Q: What does scalar-relativistic CCSD(T) give for an isolated Au⁰–Bi⁰ atom pair (lowest state found, classical two-body scattering using the repulsive portion of V(R), COM collision energy) (remark: not checked against measurements)?
A: The σ_m at 100 eV is 6.25 Å² and the σ_m at 300 eV is 4.21 Å².

Q: What does scalar-relativistic MP2 give for an isolated Ne⁰–Ag⁰ atom pair (lowest state found, classical two-body scattering using the repulsive portion of V(R), COM collision energy) (remark: not checked against measurements)?
A: The σ_m at 100 eV is 3.31 Å², the σ_m at 300 eV is 1.94 Å², the σ_m at 1000 eV is 0.961 Å² and the σ_m at 3000 eV is 0.451 Å².